DFT results

According to HSE06, C6H15NO8(101) (space group P2_1) (H (out of 3 H) termination above HO, H, O, 2 H (out of 3 H) and N, from the bulk band edges) has an ionization potential (IP) of 7.8 eV. At the HSE06 level, a Sm-on-Na antisite defect (SmNa) in NaSmSe2 (space group R-3m) (remark: further charges may be stable; 4f levels left out) shows a charge-state transition level (+2/+1) referenced to the VBM of 2.40 eV, a charge-state transition level (+2/+1) under the CBM of 0.14 eV, a charge-state transition level (+1/0) referenced to the VBM of 2.50 eV and a charge-state transition level (+1/0) under the CBM of 0.04 eV.